{"formula": "C₁₈H₁₀F₆", "sg": "P1̄", "case": "at 2 GPa", "xc": "DD-PBE0", "calculated Eg (direct) [eV]": 2.406}
{"formula": "C₄O₆", "sg": "P2₁/c", "xc": "HSE06+D3(BJ)", "calculated Eg (direct) [eV]": 4.902, "median photon energy of the optical transitions [eV]": 11.63}
{"formula": "SbNO₂F₆", "sg": "Cmmm", "case": "at 8 GPa", "xc": "DD-r²SCANH", "calculated Eg (direct) [eV]": 9.668, "median photon energy of the optical transitions [eV]": 18.31}
{"formula": "C₇H₆ClNO₄S", "sg": "P1̄", "case": "-0.5% uniaxial strain along [001]", "xc": "r²SCAN+D3(BJ)", "calculated Eg (direct) [eV]": 2.988}
{"formula": "BeCdHg4Zn2Te8", "sg": "Cm", "case": "at 2 GPa", "xc": "r²SCAN0", "calculated Eg (direct) [eV]": 1.696}
{"formula": "pyrite-type GeN₂", "case": "+1% biaxial strain in the (001) plane", "xc": "GW (G0W0 from PBEsol)", "calculated Eg (direct) [eV]": 3.966}
{"formula": "C₁₁H₁₅AuCl₂N₂O₂", "sg": "P1", "xc": "HSE06+D3(BJ)", "calculated Eg (direct) [eV]": 2.787, "orientationally averaged effective hole mass (harmonic average) [m₀]": 4.042}
{"formula": "CsB3S5", "sg": "P1", "xc": "DD-r²SCANH", "calculated Eg (direct) [eV]": 4.508}
{"formula": "C2H5Cl", "sg": "P21/c", "case": "at 2 GPa", "xc": "r²SCAN+D4", "calculated Eg (direct) [eV]": 5.992}
{"formula": "In₂AlP₂As", "sg": "P3m1", "case": "+1.6% biaxial strain in the (0001) plane", "xc": "r²SCANh", "calculated Eg (direct) [eV]": 1.516}
{"formula": "ordered Si₀.₅Ge₀.₅S₂", "sg": "I4̄", "case": "-1% biaxial strain in the (100) plane", "xc": "HSE12s", "calculated Eg (direct) [eV]": 3.969}
{"formula": "SrSiO₃ (strontium metasilicate)", "sg": "Pm3̄m", "case": "-1% biaxial strain in the (001) plane", "xc": "HSE", "calculated Eg (direct) [eV]": 5.606, "energy difference ΔE with respect to the unstrained lattice [meV/atom]": 2.477, "mean biaxial stress (tension positive) [GPa]": -3.844}
{"formula": "α-cesium tetraiodocadmate", "sg": "P2₁/m", "xc": "RS-DDH", "calculated Eg (direct) [eV]": 4.798}
{"formula": "anatase (titanium dioxide)", "lab value": "smallest direct gap 3.5 eV (anatase)", "xc": "B3LYP", "calculated Eg (direct) [eV]": 4.335}
{"formula": "LaNa₃Se₃", "sg": "R3̄", "xc": "rMGGAC", "calculated Eg (direct) [eV]": 3.721}
{"formula": "LaAlP₂O₆", "sg": "R3̄m", "case": "at 5 GPa", "xc": "QSGW", "remark": "doubtful: the k-points may have missed a band edge, or a crossing of bands", "calculated Eg (direct) [eV]": 6.359}